Crystal & Space group & Case & Method & Remark & Maximum zone-center phonon frequency (no LO-TO splitting) [1/cm] \\
\hline
InGa2Al2N5 & Imm2 & - & PET-MAD-S 1.6 (machine-learned potential) & without LO-TO splitting & 767 \\
FrLaO$_2$ & P6$_3$/mmc, No. 194 & in the FrYO$_2$ lattice & PBEsol & without LO-TO splitting & 484 \\